Calculated properties

r²SCAN+rVV10 gives Ga1 N4 P1 Zn2 (Pmn21) a heat of formation of -0.63 eV per atom.